DFT results

formula & space group & system & functional & result \\
\hline
Cd3S2Se & Imm2 & - & r2SCAN+D3(BJ) & formation energy -0.81 eV per atom \\
In₅GaTe₂Se₄ & - & free-standing 2D crystal & PBEsol & mean electron effective mass 0.17 electron masses \\